Simulation summary

| compound | space group | system | theory | remark | ¹¹⁵In nuclear quadrupole coupling constant [MHz] | site spin magnetisation (Voronoi-cell integration) [electrons] |
|---|---|---|---|---|---|---|
| bixbyite In2O3 | Ia-3 | Sn on In's site next to Zn on In's site, charge +1, spin 1/2, on the In site with 6 O at a mean 2.19 Å and the In site with 6 O at a mean 2.19 Å, about C1 symmetry, nucleus: In with 6 O at 2.15 to 2.19 Å, 2.17 Å from the atom with the most spin | r2SCAN on HSE06 geometries | a lower, rearranged state exists | -95.5 | -0.009 |